First-principles data

formula	system	theory	remark	Ga-69 isotropic HFCC [MHz]	⁶⁹Ga hyperfine tensor eigenvalue closest to zero [MHz]	⁶⁹Ga hyperfine principal value (intermediate in magnitude) [MHz]	⁶⁹Ga hyperfine principal value (largest in magnitude) [MHz]
amorphous GaZnO_x (Ga/Zn = 5/1)	Ga atom (neighbours O at 1.82, 1.83, 1.87 and 1.88 Å; nearest metal Ga at 2.97 Å; 4.37 Å from the defect) at an O vacancy (charge +1; the missing O was bonded to 3 Ga; nearest metals Ga at 1.8 Å, Ga at 1.9 Å, Ga at 2.9 Å, Zn at 3.7 Å and Ga at 3.7 Å)	HSE06 on r²SCAN geometries	not checked against measurements; a learned potential made the glass; this method's Ga and In couplings were 30 to 70% too small in two measured radicals; the isotropic part lacks core polarization; this form is never the stable one in HSE06	50.4	47.7	48.0	55.5